Calculated properties

[r2SCAN+rVV10] Cs3Ag3Sb2 (No. 166): modulus of elasticity in shear = 8 GPa, elastic modulus = 21 GPa
[r2SCAN] Pt14CuGe (No. 10): modulus of elasticity in shear = 51 GPa, elastic modulus = 144 GPa
[r2SCAN] Ti8Ta3C11 (I4/mmm): modulus of elasticity in shear = 217 GPa, elastic modulus = 519 GPa
[r2SCAN] silicon carbide (No. 62): modulus of elasticity in shear = 190 GPa, elastic modulus = 444 GPa [observed: SiC (phase not stated): Young's modulus 450 GPa (approximate); SiC (α, P63mc): shear modulus 179 GPa]
[r2SCAN+rVV10] EuBi17Sb6Se35Br (No. 6): modulus of elasticity in shear = 10 GPa, elastic modulus = 27 GPa
[r2SCAN] palladium(II) oxide (No. 225): modulus of elasticity in shear = 51 GPa, elastic modulus = 139 GPa
[r2SCAN+U] CuBe4AlO6 (No. 166): modulus of elasticity in shear = 125 GPa, elastic modulus = 314 GPa
[r2SCAN] CaNd2Pt2 (No. 148): modulus of elasticity in shear = 21 GPa, elastic modulus = 57 GPa
[r2SCAN+rVV10] Se2S (C2): modulus of elasticity in shear = 10 GPa, elastic modulus = 26 GPa
[r2SCAN+rVV10] UOTe (P4/nmm): modulus of elasticity in shear = 55 GPa, elastic modulus = 137 GPa
[r2SCAN] TiW2Au (No. 131): modulus of elasticity in shear = 75 GPa, elastic modulus = 204 GPa
[r2SCAN+rVV10] Rb11Cu4Nb5Te20 (No. 1): modulus of elasticity in shear = 6 GPa, elastic modulus = 17 GPa